rev-vdW-DF2 run on Mo((CH3)3CN)2(N(CH3)2)2 adsorbed on Mo(110) precovered with 4.6 NH per nm², 1.75 nm² cell finished: shortest bond from adsorbate Mo to surface Mo = 2.68 Å, shortest bond from adsorbate N to surface Mo = 1.98 Å, longest C-C bond length within the adsorbate = 1.55 Å, longest Mo-N bond length within the adsorbate = 2.19 Å, longest C-N bond length within the adsorbate = 1.49 Å
rev-vdW-DF2 run on MoO2(NH2)Cl adsorbed on Mo/N-terminated β-Mo2N(001) finished: shortest bond from adsorbate Mo to surface Mo = 2.69 Å, shortest bond from adsorbate Cl to surface Mo = 2.48 Å, shortest bond from adsorbate N to surface Mo = 2.16 Å, shortest bond from adsorbate O to surface Mo = 1.99 Å, Mo-Cl bond length within the adsorbate = 2.52 Å, Mo-N bond length within the adsorbate = 2.17 Å